[DFT-HSE06] quartz (silicon dioxide) [P3221, No. 154], lithium interstitial neighboring zirconium substituting for silicon, net magnetization 1 μB (q = 0), 0 μB (q = -1) (remark: a lower electronic state was found; one vibration describes it poorly; such values missed their lab check): Huang–Rhys factor in charge state 0, starting from the geometry of charge state -1 = 60, ħΩ (charge 0, 0/-1 configuration coordinate) = 57 meV, Huang–Rhys factor in charge state -1, starting from the geometry of charge state 0 = 56, ħΩ (charge -1, 0/-1 configuration coordinate) = 41 meV, full width at half maximum of the emission band at 0 K for hole capture at charge -1 = 0.54 eV
[DFT-HSE06] wurtzite gallium(III) nitride, fluorine interstitial neighboring lithium substituting for gallium, net magnetization 0 μB (q = -1), 1 μB (q = -2) (remark: a lower electronic state was found; one vibration describes it poorly; from an extrapolated curve; such values missed their lab check): Huang–Rhys factor in charge state -2, starting from the geometry of charge state -1 = 110
[DFT-HSE06] diamond-cubic Ge [Fd-3m], C on Ge's site next to C on Ge's site, net spin 0 μB at charge 0 and 1 μB at charge -1 (remark: a lower electronic state was found; the pair isn't bound at some charges; one vibration describes it poorly; from an extrapolated curve; such values missed their lab check): Huang–Rhys factor in charge state -1, starting from the geometry of charge state 0 = 66
[HISS] monoclinic gallium(III) oxide, interstitial oxygen neighboring a hydrogen interstitial, net magnetization 0 μB (q = +1), 1 μB (q = 0) (remark: a lower electronic state was found; one charge is never the lowest (negative U); one vibration describes it poorly; from an extrapolated curve; such values missed their lab check): Huang–Rhys factor in charge state 0, starting from the geometry of charge state +1 = 130
[DD-r²SCAN] 4H-silicon carbide, hydrogen interstitial neighboring the carbon vacancy, at the h site of C, total magnetic moment 0 μ_B for q = +3 and 1 μ_B for q = +2, metastable configuration for q = +3 (remark: one charge is never the lowest (negative U); one vibration describes it poorly; such values missed their lab check): Huang–Rhys factor in charge state +3, starting from the geometry of charge state +2 = 11, ħΩ (charge +3, +3/+2 configuration coordinate) = 59 meV, Huang–Rhys factor in charge state +2, starting from the geometry of charge state +3 = 6.0, ħΩ (charge +2, +3/+2 configuration coordinate) = 132 meV